First-principles data

At the r²SCAN+rVV10 level, the reaction Cu(dmap)2 → Cu(dmap)* + dmap* (Cu(dmap)2 = bis(1-dimethylamino-2-propoxo)copper) on clean Ru(0001) (1.57 nm² cell) (remark: this method missed its lab check on barriers; a higher saddle may lie on the way; the adsorbed molecule has a nearly broken bond) shows an energy barrier with respect to the adsorbed state of 1.21 eV.
At the transition-state theory on HSE06-D3(BJ)//r²SCAN+rVV10 level, the reaction O-H* + Ru(tmm)(CO)3 → O-Ru(CO)3(tmm·H)* (Ru(tmm)(CO)3 = tricarbonyl(trimethylenemethane)ruthenium) at a full inhibitor layer of (3-aminopropyl)triethoxysilane (bound by APTES + H* → SiC7H18NO2* + C2H6O; 0.7 per nm²) on methylated amorphous SiO2 (a model of SiOCH), with 2.8 Si-CH3 and 1.4 OH per nm² (1.45 nm² cell, gas at 10 Pa) (remark: not checked against measurements; one patch of a glass that a learned potential made; the slab may have a lower form; with estimated vibrations) shows an activation energy of the reaction from the adsorbed state, from the local Arrhenius slope at 250 °C of 1.69 eV, a log10(k/s⁻¹) from the adsorbed state at 250 °C of -3.2, a log k_b (base 10, backward reaction, s⁻¹) at 250 °C of 3.7 and a lg(r_f / s⁻¹) per site, reverse reaction excluded, T = 250 °C of -10.6.
At the RPBE//r²SCAN+rVV10 level, the reaction Ru(tmm)(CO)3 → Ru(CO)3* + tmm* (Ru(tmm)(CO)3 = tricarbonyl(trimethylenemethane)ruthenium) on bare NiAl(110) (0.92 nm² cell) (remark: r2SCAN+rVV10 missed its lab check on barriers; a higher saddle may lie on the way; the saddle covers only part of the step; the saddle may be that of another motion) shows a transition-state energy relative to the separated reactants of 1.07 eV.
According to transition-state theory on optB88-vdW//r²SCAN+rVV10, dicarbonyl(cyclopentadienyl)cobalt adsorbed on a full inhibitor layer of aniline (bound by aniline → C6H6N* + ½ H2; 5.4 per nm²), less one molecule per cell, on clean Cu(111) (1.48 nm² cell) (remark: not checked against measurements; with estimated vibrations) has a log10 of the rate coefficient for molecular desorption in s⁻¹ at 150 °C of 11.5 and a log10 of the rate coefficient for molecular desorption in s⁻¹ at 250 °C of 12.6.
At the transition-state theory on rev-vdW-DF2//r²SCAN+rVV10 level, bis(acetylacetonato)dioxomolybdenum adsorbed on a full inhibitor layer of bis(dimethylamino)dimethylsilane (bound by SiMe2(NMe2)2 → SiC4H12N* + C2H6N*; 1.3 per nm²), less one molecule per cell, on clean W(110) (1.48 nm² cell) (remark: not checked against measurements; with estimated vibrations) shows an E_a(molecular desorption, 250 °C) in the Arrhenius rate law of 5.42 eV, a log10 of the rate coefficient for molecular desorption in s⁻¹ at 150 °C of -41.7, a log10 of the rate coefficient for molecular desorption in s⁻¹ at 250 °C of -29.4 and a log10 of the rate coefficient for molecular desorption in s⁻¹ at 350 °C of -21.0.
At the transition-state theory on r²SCAN+rVV10 level, the reaction [C4H9S]* + ZnEt2 → Et* + [C4H9S]ZnEt (ZnEt2 = diethylzinc) at a full inhibitor layer of butanethiol (bound by BuSH + OH* → C4H9S* + H2O; 3.3 per nm²), less one molecule per cell, on amorphous HfO2 with 6.7 OH per 100 Å² of surface (1.19 nm² cell, gas at 10 Pa) (remark: not checked against measurements; one patch of a glass that a learned potential made; the product can fall back, so it assumes a further step that takes 1 s; with estimated vibrations) shows a log10 of the net turnover frequency in s⁻¹ at 150 °C, neglecting competing reactions of -15.0, a log10 of the net turnover frequency in s⁻¹ at 250 °C, neglecting competing reactions of -12.9 and a log10 of the net turnover frequency in s⁻¹ at 350 °C, neglecting competing reactions of -10.1.
At the transition-state theory on optB88-vdW//r²SCAN+rVV10 level, the reaction [C4H9O3P]H* + Ru(EtCp)2 → [C4H9O3P]Ru(EtCp)* + EtCpH (Ru(EtCp)2 = bis(ethylcyclopentadienyl)ruthenium) at a full inhibitor layer of butylphosphonic acid (bound by BuPO3H2 → PC4H10O3* + ½ H2; 5.4 per nm²) on bare Co(0001) (1.47 nm² cell, gas at 10 Pa) (remark: not checked against measurements; from a constrained structure, not a true saddle; with estimated vibrations) shows a log10(k/s⁻¹) from the adsorbed state at 250 °C of -61.4.
At the rev-vdW-DF2//r²SCAN+rVV10 level, the reaction Hf(NEtMe)4 → HfC9H24N3* + C3H8N* (Hf(NEtMe)4 = tetrakis(ethylmethylamido)hafnium) on bare NiSi(010) slab cut from the Pnma cell with b as its shortest edge (2.26 nm² cell) (remark: r2SCAN+rVV10 missed its lab check on barriers; the slab has a lower form) shows an energy barrier with respect to the adsorbed state of 0.18 eV and a transition-state energy relative to the separated reactants of -2.36 eV.
According to rev-vdW-DF2//r²SCAN+rVV10, the reaction [C8H17S]* + MoO2Cl2 → Cl* + [C8H17S]MoO2Cl* at a full inhibitor layer of 1-octanethiol (bound by OctSH → C8H17S* + ½ H2; 5.6 per nm²), less one molecule per cell, on pristine TiN(100) (1.78 nm² cell) (remark: not checked against measurements; in the adsorbed product the ligand only bridges to the surface; other bonds change too; the reference layer relaxed to a lower form) has an energy change of reaction from isolated reactants to adsorbed products of -2.11 eV.
At the ωB97M-V//r²SCAN+rVV10 level, methoxo(methyl)bis(methylcyclopentadienyl)hafnium adsorbed on (2×1)-reconstructed Si(100) with each dimer capped by one OH and one H (OH groups all on the same side of the row) (1.18 nm² cell) (remark: not checked against measurements) shows a molecular adsorption energy, E(surface + molecule) − E(surface) − E(molecule) of -1.13 eV.
According to transition-state theory on HSE06-D3(BJ)//r²SCAN+rVV10, bis(1-dimethylamino-2-propoxo)copper adsorbed on amorphous Si3N4 with 4.3 NH2 and 4.3 NH per nm² (2.33 nm² cell, gas at 10 Pa) (remark: not checked against measurements; one patch of a glass that a learned potential made; the slab has a lower form) has a log10 of the equilibrium site occupancy (fraction of sites) by the intact molecule at 250 °C, neglecting reactions of -1.4.
According to transition-state theory on optB88-vdW//r²SCAN+rVV10, the reaction MoO2(acac)2 → C10H13MoO6* + H* (by C-H scission, on the surface's metal atoms; MoO2(acac)2 = bis(acetylacetonato)dioxomolybdenum) on clean distorted cubic-phase TaN(100) (1.54 nm² cell, gas at 10 Pa) (remark: r2SCAN+rVV10 missed its lab check on sticking probabilities; a structure isn't fully relaxed; crowded by its periodic images; its electronic state is in doubt; other bonds change too; the adsorbed molecule has a nearly broken bond; the ideal slab's distortion is peculiar to this cell) has an activation energy of the reaction from the adsorbed state, from the local Arrhenius slope at 250 °C of 0.33 eV and a log10(k/s⁻¹) from the adsorbed state at 250 °C of 8.8.
According to transition-state theory on optB88-vdW//r²SCAN+rVV10, the reaction [C4H9S]* + Ta(NtBu)(NMe2)3 → NMe2* + [C4H9S]Ta(NtBu)(NMe2)2 (Ta(NtBu)(NMe2)3 = (tert-butylimido)tris(dimethylamido)tantalum) at a full inhibitor layer of butanethiol (bound by BuSH → C4H9S* + ½ H2; 5.9 per nm²) on clean Mo(110) (1.54 nm² cell, gas at 10 Pa) (remark: not checked against measurements; a surface atom is drawn up, over an unknown barrier; an inhibitor lifts off the surface, over an unknown barrier; from a constrained structure, not a true saddle; the final products' energy is unknown; with estimated vibrations) has a log10 of the net turnover frequency in s⁻¹ at 150 °C, neglecting competing reactions of -97.7, a log10 of the net turnover frequency in s⁻¹ at 250 °C, neglecting competing reactions of -80.2 and a log10 of the net turnover frequency in s⁻¹ at 350 °C, neglecting competing reactions of -68.3.
At the rev-vdW-DF2//r²SCAN+rVV10 level, the reaction Ru(tmm)(CO)3 → Ru(tmm)(CO)2* + CO (Ru(tmm)(CO)3 = tricarbonyl(trimethylenemethane)ruthenium) on pristine amorphous Al2O3 (1.11 nm² cell) (remark: not checked against measurements; one patch of a glass that a learned potential made) shows an energy change of reaction from isolated reactants to adsorbed products of 0.15 eV and an overall energy change of reaction from isolated reactants to isolated products of 0.33 eV.
At the transition-state theory on ωB97M-V//r²SCAN+rVV10 level, H2 adsorbed on hydroxylated monoclinic ZrO2(-111), with 4.5 bridging OH per nm², carrying the product of Ru(chd)(CO)3 → Ru(chd)(CO)2* + CO (1.33 nm² cell) (remark: not checked against measurements) shows an E_a(molecular desorption, 250 °C) in the Arrhenius rate law of 0.04 eV, a log10 of the rate coefficient for molecular desorption in s⁻¹ at 150 °C of 12.6, a log10 of the rate coefficient for molecular desorption in s⁻¹ at 250 °C of 12.8, a log10 of the rate coefficient for molecular desorption in s⁻¹ at 350 °C of 12.8 and a log10 of the rate coefficient for molecular desorption in s⁻¹ at 450 °C of 12.8.
According to optB88-vdW//r²SCAN+rVV10, the reaction Ru(chd)(CO)2* + H2 → RuH(chd)(CO)2* + H* (with that H on an atom that held the fragment) on amorphous MoO3 with 4.1 OH per nm² (a model of molybdenum's native oxide), carrying the product of Ru(chd)(CO)3 → Ru(chd)(CO)2* + CO (1.46 nm² cell) (remark: not checked against measurements; a spin crossing wasn't calculated; one patch of a glass that a learned potential made; the precursor's own reaction is doubtful) has an energy barrier with respect to the adsorbed state of 0.92 eV and a transition-state energy relative to the separated reactants of 0.83 eV.